First-principles data

* gaseous AlC5H12N in the saturated vapor over solid Al2(C5H10N)2H4 (C5H10N has SMILES C1CC[N-]CC1), P21/c molecular crystal with 2 formula units in the primitive unit cell: r2SCAN-D4//rev-vdW-DF2 (remark: the same calculation in rev-vdW-DF2 missed its lab check on differences between like compounds; melting and decomposition are ignored; this method overstates metal-organics' vapor pressures, on average over tenfold; a very soft mode may overstate the entropy and pressure) mole fraction in the saturated vapor at a total pressure of 1 Torr 1.5e-12